DFT results

Calculations on TiI2 adsorbed on Si/Ti-terminated C54-TiSi2(131) (axes a < b < c) with rev-vdW-DF2 yield a nearest surface Si distance from adsorbate Ti of 2.53 angstrom, a nearest-neighbour distance from adsorbate Ti to surface Ti of 2.99 angstrom, a nearest surface Ti distance from adsorbate I of 2.80 angstrom and a Ti–I bond distance in the adsorbate of 2.72 angstrom.